First-principles data

amorphous InGaZnO<sub>4</sub> generated with a cooling rate of 270 K/ps, Zn atom (bonded to 4 O; 2.42 Å from the defect) at interstitial H (charge -1; as H on metal; nearest metals Zn at 1.7 Å, Zn at 1.7 Å, Zn at 2.4 Å, Zn at 2.5 Å and Zn at 3.0 Å) by r2SCAN meta-GGA (remark: not checked against measurements; a learned potential made the glass; usually not the lowest form at this charge; without the cell's charged background, about 0.2 eV higher per unit of positive charge; with the core hole its sign may differ) → initial-state Zn 1s core-level shift (CLS) from the mean Zn binding energy in the defect-free film 0.08 eV, initial-state chemical shift of the Zn 1s XPS binding energy from the same atom's defect-free value -0.42 eV